DFT results

orthorhombic GeSi₂O₆ in C222, (100)-plane biaxial strain: +1%
functional: LDA
remark: doubtful
hole effective mass (harmonic mean over directions): 2.994 m_0

orthorhombic ZrHfS₃O in Immm, 57% unlike-species pairs, Imm2 ordering
functional: PW91
hole effective mass (harmonic mean over directions): 0.362 m_0

orthorhombic RuTeSe in Pmn2₁
functional: PBEsol
hole effective mass (harmonic mean over directions): 0.502 m_0
Voigt–Reuss–Hill shear modulus: 78.14 GPa
polycrystalline Young's modulus (Hill): 196.1 GPa
Voigt-Reuss-Hill Poisson ratio ν_VRH: 0.255
longitudinal wave velocity of the polycrystalline aggregate: 5.311 km s⁻¹

orthorhombic Ga₄PAs₃ in Amm2
functional: MS2
hole effective mass (harmonic mean over directions): 0.128 m_0